| Formula | Symmetry | System | Theory | Remark | Result |
|---|---|---|---|---|---|
| a-InGaZnO$_4$ | - | H atom (neighbours Ga at 1.56 Å (which has 3 O); nearest O at 2.45 and 2.49 Å) at an O vacancy holding two H (charge +1; as one H on metal and a hydroxyl; the missing O was bonded to 1 In and 2 Ga; nearest metals Ga at 2.0 Å, Ga at 2.2 Å, In at 2.3 Å, Zn at 2.9 Å and Zn at 3.0 Å) | HSE06 on r2SCAN geometries | a learned potential made the glass; it may ionize in a larger cell; this form is never the stable one in HSE06 | net s spin on the atom (in its PAW sphere) 0.006 electrons |
| bond scission of adsorbed CH$_3$CHCH that gives CH$_3$CCH* and H* on molybdenum (321) | - | - | RPBE//rev-vdW-DF2 | no saddle was found on the path; the top lies below the separated reactants or products | energy of the proposed path's top above the adsorbed reactant -0.07 eV |
| tetragonal TiAl$_3$ | No. 139 | Cl$_\text{i}$ diffusion, direction of maximum diffusivity, which lies in the (001) plane | RPBE + harmonic transition-state theory on rescaled r2SCAN geometries and vibrations | not checked against measurements; most of the impurity would be trapped at vacancies, so a measured diffusivity would be lower | log10 of the diffusivity in m²/s (100 °C) -9.9; log10 of the diffusivity in m²/s (400 °C) -8.3; log10 of the diffusivity in m²/s (800 °C) -7.6; activation energy of diffusion (Arrhenius slope at 400 °C) 0.26 eV; log10 of the diffusion prefactor D0 in m²/s (400 °C) -6.4 |
| gas-phase dissociation ScCl2(NHMe) → ScCl(NHMe) + Cl | - | - | CCSD(T)//ωB97X-D3(BJ) | not checked against measurements | bond dissociation energy at 0 K 5.43 eV |
| near-interface hydrogen interstitial in SiO$_2$/4H-SiC(1-100) | - | distance to interface 2 = 5.6 Å, in a-SiO$_2$, CN(O) = 1 at q = +1, CN(Si) = 1 at q = -1 | HSE | one site in one model; shallow levels aren't counted | stable charge with the Fermi level at the VBM of 4H-SiC 1 e; stable charge with the Fermi level at the CBM of 4H-SiC -1 e |
| bare NiSi(010), in the setting Pnma, whose b is the shortest axis | - | surface Si atom (bonded to 4 Ni and Si, and to Cl of the adsorbate; 0.1 Å above the adsorbate-free surface's top heavy atom) beside reacted SiHCl3 (split into Cl2HSi (on Ni and Si) and Cl (on Si)), coverage 0.89 per nm² | r2SCAN on r2SCAN+rVV10 geometries | the thin slab distorts; the surface is metastable, as it has a lower form; other products may be lower | Bader charge of Si (ground state) 0.85 e; Bader charge of Si (with the core hole, counting its charge) 0.07 e |
| gaseous Rh(C2H5)Cl2 | - | - | ωB97M-V//ωB97X-D3(BJ) | a ground state's spin is unsure | ground-state spin multiplicity 1 |
| 180° (010) wall between ferroelectric domains of Pca21 orthorhombic Hf$_{0.982}$Si$_{0.018}$O$_2$ | - | Pbca-type wall with reversal of the tetragonal pattern, polar layer facing polar layer, one random supercell of 168 sites | r2SCAN on r2SCAN+rVV10 geometries | not checked against measurements | wall energy -19 mJ/m²; mean barrier for the wall to move one step, held flat (with oxygen staying in its cation tetrahedron) 519 mJ/m² |
| CH3F adsorbed on Ir(211) | - | - | r2SCAN+rVV10//rev-vdW-DF2 | the same calculation in rev-vdW-DF2 missed its lab check | adsorption energy (negative if bound) -0.49 eV; formation energy (against CH4(g), HF(g) and H2(g)) 0.71 eV |
| zinc-blende SiGe | F-43m | interstitial Cu, an ordered alloy, charge 0, spin 1/2, about Td symmetry, nucleus: Si with 4 Ge at 2.41 to 2.44 Å and 1 Cu at 2.45 Å, 2.45 Å from the atom with the most spin, mean of 4 alike | r2SCAN on HSE06 geometries | probably depends on the cell's size | net spin on the atom (in its Voronoi cell) 0.021 electrons |
| anatase TiO$_2$ | No. 141 | Cl$_\text{i}$ diffusion, path: the lowest for long-range travel within one plane, charge -1 | r²SCAN | a rival form or path lies close; not checked against measurements | migration volume (positive if pressure raises the barrier) -5.0 Å³; slope of the migration barrier with tensile biaxial strain in the (001) plane -79 meV/%; slope of the migration barrier with tensile strain under uniaxial stress along [100] (minimum over orientations) -91 meV/%; slope of the migration barrier with tensile strain under uniaxial stress along [100] (maximum over orientations) 27 meV/% |
| a-InGaZnO (In:Ga:Zn = 1:2:1) | - | In atom (neighbours O at 2.06, 2.09, 2.10, 2.13, 2.30 and 2.62 Å; nearest metal Ga at 2.95 Å; 4.78 Å from the defect) at an O vacancy (charge +1; the missing O was bonded to 1 In, 2 Ga and 1 Zn; nearest metals Ga at 1.8 Å, In at 1.9 Å, Ga at 2.1 Å, Zn at 2.5 Å and Zn at 3.5 Å) | LAK on r2SCAN geometries | a learned potential made the glass; this form is never the stable one in HSE06 | net s spin on the atom (in its PAW sphere) 0.001 electrons; net p spin on the atom (in its PAW sphere) 0.001 electrons; net d spin on the atom (in its PAW sphere) 0.000 electrons |
| wurtzite AlN with 8.33% Ti on the cation sublattice and 8.33% C on the anion sublattice | - | fully relaxed, single Al$_{44}$Ti$_4$C$_4$N$_{44}$ SQS | r2SCAN+rVV10 | - | mean Born effective charge of Al (perpendicular to c) 2.60 e; mean Born effective charge of Al (along c) 2.76 e; mean Born effective charge of Ti (perpendicular to c) 2.84 e; mean Born effective charge of Ti (along c) 3.40 e; mean Born effective charge of N (perpendicular to c) -2.63 e; mean Born effective charge of N (along c) -2.78 e |
| non-polar orthorhombic (Pbcn) HfO2 with Ti on 12.5% of the cation sites | - | stress-free, one quasi-random Hf28Ti4O64 cell | GGA-PBEsol | not checked against measurements | energy relative to the polar Pca21 phase 25.1 meV per formula unit |
| amorphous In-Ga-Zn oxide (In:Ga:Zn = 5:1:3) | - | 12 O atoms (those within 4 Å of the defect) at an O vacancy holding one H (charge +1; as H on metal; the missing O was bonded to 3 In and 1 Zn; nearest metals In at 1.9 Å, In at 2.5 Å, In at 2.5 Å, Zn at 2.6 Å and In at 3.3 Å) | r²SCAN | not checked against measurements; a learned potential made the glass; includes a lasting rearrangement of the glass; without the cell's charged background, about 0.2 eV higher per unit of positive charge | mean initial-state O 1s binding-energy shift (relative to the same atoms without the defect) -0.11 eV |
| the reaction SiHN(CH3)2* → N(CH3)2* + SiH* on Ru/Si-terminated CsCl-type RuSi(110) | - | - | optB88-vdW//rev-vdW-DF2 | the same calculation in rev-vdW-DF2 missed its lab check | activation barrier from the adsorbed reactant 1.07 eV |
| V_O near the orthorhombic Hf$_{0.5}$Zr$_{0.5}$O$_2$(100)/amorphous SiO$_2$ interface | - | 5.0 Å into the amorphous SiO2 from interface 1, total charge 0, reaction: Si-Si + a free H atom → Si• + H-Si, or a bridge of H | RPBE | one path at one site in one model; may include a change elsewhere in the stack; the start is hardly a minimum; not checked against measurements | energy of the initial state relative to the neutral site alone and a free H atom 0.14 eV |
| F⁻ formation from gaseous Mo(CF$_3$)F$_5$ by electron-induced ion-pair dissociation, leaving a rearranged Mo(CF$_3$)F$_4$⁺ fragment | - | - | r2SCAN-D4//ωB97X-D3(BJ) | not checked against measurements | thermochemical threshold energy at 0 K 10.04 eV |
| non-crystalline SiO$_2$ with 4.1 surface OH groups per square nanometer | - | reaction O-H* + MoO2Cl2 → O-MoO2Cl* + HCl at a full inhibitor layer of aniline (bound by aniline + OH* → C6H6N* + H2O; 3.4 per nm²), less one molecule per cell,, 1.45 nm² supercell, gas pressure 10 Pa | transition-state theory on rev-vdW-DF2//r2SCAN+rVV10 | not checked against measurements; one patch of a glass that a learned potential made; the slab has a lower form; with estimated vibrations | Arrhenius activation energy of the reaction from the adsorbed state (400 °C) 0.94 eV; log10 of the rate constant of the reaction from the adsorbed state in s⁻¹ (400 °C) 6.2; log10 of the reverse rate constant in s⁻¹ (400 °C) 10.1; log10 of the reaction probability per collision (400 °C) -7.9 |
| first transition state in the aqueous oxidation of the Si-Si bond of Si(SiH3)(SnH3)(OH)-SiH3 (a cluster model of SiGeSn) by peracetic acid | - | 3 further explicit waters, etchant at 1 mol/L, multistep oxidation; at this point: Si-O forms and 2 H transfers | B3LYP-D4/C-PCM | - | Si-Si distance (bond to the leaving group) 2.350 Å; magnitude of the imaginary frequency 114 cm-1; Si-O distance (forming bond) 2.093 Å; angle between the forming bond and the bond to the leaving group 85 degrees |
| free-standing monolayer 1T-PtSe$_2$ with one Pt vacancy and one adsorbed Y atom | - | - | rev-vdW-DF2 on r2SCAN+rVV10 geometries | the same calculation in r2SCAN+rVV10 missed its lab check; may not be converged; the atom pulls one of the sheet's from its place | energy relative to the free atom (at the transition state for passing through) -5.01 eV; energy relative to an adatom on the pristine sheet (at the transition state for passing through) -0.73 eV |
| isolated system of one neutral vanadium atom and one neutral tellurium atom | - | lowest electronic state found, unrestricted calculation | scalar-relativistic r2SCAN | - | net number of unpaired spins (0.8 Å apart) 1; net number of unpaired spins (0.9 Å apart) 1; net number of unpaired spins (1 Å apart) 1; net number of unpaired spins (1.1 Å apart) 5; net number of unpaired spins (1.2 Å apart) 5; net number of unpaired spins (1.3 Å apart) 5 |
| tetragonal WSi$_2$ | No. 139 | isolated 0.39 nm thick (001) slab, 3-atomic-layer slab, both surfaces Si-terminated, unrelaxed spacing of 1.29 Å to the subsurface W layer, T = 300 K, transport along [110] | r²SCAN | not checked against measurements; a lower magnetic state may have been missed | ballistic conductance per width (Fermi level shifted by -0.2 eV) 7.09 G₀/nm; ballistic conductance per width (Fermi level shifted by -0.1 eV) 7.68 G₀/nm; ballistic conductance per width (Fermi level shifted by +0.1 eV) 7.14 G₀/nm; ballistic conductance per width (Fermi level shifted by +0.2 eV) 7.16 G₀/nm |
| the gas-phase dissociative ionization e⁻ + ZrHCl3 → ZrCl3 + H⁺ + 2 e⁻ | - | - | r2SCAN-D4//ωB97X-D3(BJ) | not checked against measurements | thermochemical threshold energy at 0 K 16.45 eV |